First-principles data

1. InGaZnO₄ (amorphous), O atom (bonded to 1 Ga and 3 Zn; 2.65 Å from the defect) at an O vacancy holding one H (charge -1; as H on metal; the missing O was bonded to 2 In and 2 Zn; nearest metals Zn at 1.6 Å, Zn at 2.2 Å, In at 2.3 Å, In at 2.6 Å and Zn at 3.1 Å): r2SCAN (remark: not checked against measurements; a learned potential made the glass; it may ionize in a larger cell; metals trap two of the electrons, and in HSE06 such forms are almost never as stable as charge +1; includes a lasting rearrangement of the glass; without the cell's charged background, about 0.2 eV higher per unit of positive charge; with the core hole its sign may differ) initial-state contribution to the O 1s binding energy shift from the average over O atoms in the defect-free film 0.72 eV, O 1s BE shift (initial state only, same atom, defective minus pristine) 0.12 eV